First-principles data

Calculations on Cl-substituted H/4H-SiC(0001̄) (one H atop each outermost C, 3.1 H per nm² replaced) (0.98 nm^2 surface supercell) with r2SCAN+rVV10 (remark: from a provisional projection; on the hexagonally stacked one of this polytype's two terraces) yield a ⟨ICOHP⟩ of Cl–C bonds, added Cl bound to 1 C of -7.03 eV and a ⟨ICOBI⟩(Cl–C), added Cl, CN_C = 1 of 0.92.